Simulation summary

| formula | system | method | remark | shortest interfacial P-O bond, adsorbate P to substrate O [Å] | minimum H-bond length, surface O-H···F (H···acceptor distance) [Å] | largest change in P-F bond length on adsorption [Å] |
|---|---|---|---|---|---|---|
| PF5 adsorbed on hydroxylated α-Al2O3(0001), with 15.3 bridging OH per nm² | coverage 0.73 per nm², intact | r²SCAN+rVV10 | at best metastable, as a reacted form is lower in r2SCAN+rVV10; a bond of the surface opens | 1.78 | 1.88 | 0.091 |